First-principles data

crystal & space group & system & theory & work function [eV] \\
\hline
(010) AgPt surface & No. 59 & 4.7 Å thick film & r²SCAN & 5.22 \\